Rb2Cu2TiS4 (space group P42/mcm)
functional: DFT-r2SCAN
calculated minimum direct band gap: 2.128 eV

C₁₄H₁₆Ag₂N₆O₈ (space group No. 2)
functional: GW (G0W0 from r²SCAN)
calculated minimum direct band gap: 5.284 eV

MgO (space group No. 156), using the ZnO cell parameters
functional: DFT-HSE06
calculated minimum direct band gap: 5.264 eV
median energy of optical transitions: 11.30 eV
experiment: unstrained MgO (rock salt, Fm-3m): band gap = 7.7 eV

P₂O₅ (space group No. 194)
functional: HSE06+D3
calculated minimum direct band gap: 3.122 eV

Be₂Zn₃SSe₄ (space group No. 119)
functional: DFT (LDA)
calculated minimum direct band gap: 1.790 eV

Cs3SO4H (space group P-43m), +1% uniaxial strain along [111]
functional: TASK
calculated minimum direct band gap: 5.285 eV

SnPtS₂Te₂ (space group No. 44), [010] axis strained uniaxially by -1%
functional: DFT-HSE06
remark: doubtful
calculated minimum direct band gap: 0.285 eV

ordered Sb₂S₁.₅SeTe₀.₅ (space group No. 156), [1-100] axis strained uniaxially by -1.5%
functional: r²SCAN+D3(BJ)
calculated minimum direct band gap: 0.557 eV

ZnPb4S2Se3 (space group I-4m2)
functional: DFT-HSE06
calculated minimum direct band gap: 1.153 eV

Sr3Ga3Si2SbO14 (space group P321), on the lattice of Ba3Ga3Si2SbO14
functional: r²SCAN0
calculated minimum direct band gap: 6.217 eV
median energy of optical transitions: 13.36 eV

Ag₁₅P₄S₁₆Cl₃ (space group No. 220), (110) plane strained biaxially by +3%
functional: r²SCANh
calculated minimum direct band gap: 2.375 eV

ordered In₀.₈Al₀.₂P₀.₈Sb₀.₂ (space group No. 44)
functional: DFT (LDA)
calculated minimum direct band gap: 0.213 eV